Simulation summary

| Crystal | Symmetry | System | Theory | Result |
|---|---|---|---|---|
| intermetallic Fe$_4$Ni$_5$Al$_{10}$ | P4/m | (311)-oriented surface | r2SCAN | E$_{vac}$ − E$_F$ 4.66 eV |
| Zr$_{23}$TiO$_{24}$N$_{16}$ | Pmm2 | - | r2SCANh | formation enthalpy -2.91 eV atom⁻¹ |
| Ba$_6$Ti$_3$Te$_2$O$_{18}$ | Imm2 | ion: Cu, by: interstitial, directions: 1 | r2SCAN (on a learned potential's structures, which DFT didn't relax again where its forces were small, with any size correction from that potential's own relaxations) | E$_m$ (Cu_i, lowest-barrier path) 3.55 eV |
| Cu$_2$NiSiTe$_4$ | I$\bar{4}$2m | (112)-oriented surface | r2SCAN | E$_{surf}$ 0.27 J m⁻² |